low-density a-InGaZnO4 model with ρ = 4.75 g·cm⁻³, O atom (bonded to 4 In; 2.57 Å from the defect) at an O vacancy holding two H (charge +2; as one H on metal and a hydroxyl; the missing O was bonded to 2 In and 1 Ga; nearest metals Ga at 1.7 Å, In at 2.0 Å, In at 2.3 Å, In at 3.6 Å and Zn at 4.6 Å)
functional: DFT (r2SCAN)
remark: such values missed their lab check; a learned potential made the glass
quadrupole coupling C_Q of ¹⁷O: 2.57 MHz
field-gradient asymmetry η: 0.80